Computed values

Heusler TiCo2Al [Fm-3m] (+2% uniaxial strain parallel to [001]) was studied in LDA+SOC, where its magnetization M equals 0.09 μB per atom. In experiments on unstrained TiCo2Al (L2_1 Heusler, Fm-3m), the saturation moment per atom is 0.185 μB.
Lu3NbO7 [Pnma] was studied in MACE-MPA-0+D3(BJ) (machine-learned potential), where its wavenumber of the lowest-lying optical phonon at the Brillouin zone centre (negative if imaginary) equals 33.68 cm-1.
Within LAK, Sc3FeO6 [Cmc2_1] (spin-polarized, FM) is found to have a magnetization M of 0.50 μB per atom.
CuMnS2 [P6_3/mmc] (keeping the CuCoS2 lattice) was studied in DFT (PBEsol), where its density of electronic states g(E) within roughly 0.2 eV on either side of the Fermi level equals 0.334 states/eV per atom, its degree of spin polarisation around E_F equals -87.81 % and its largest single-site spin moment (m_max) equals 1.959 μB.